* Hf2Ta3Si4 (P21/c, no. 14): PBEsol density of states within about 0.4 eV of the Fermi level 0.341 states/eV per atom, shear modulus (Hill average) 120.2 GPa, Young's modulus (Hill average) 299.2 GPa, Poisson's ratio (Hill average) 0.244, longitudinal speed of sound in a polycrystal 5.524 km/s, transverse speed of sound in a polycrystal 3.213 km/s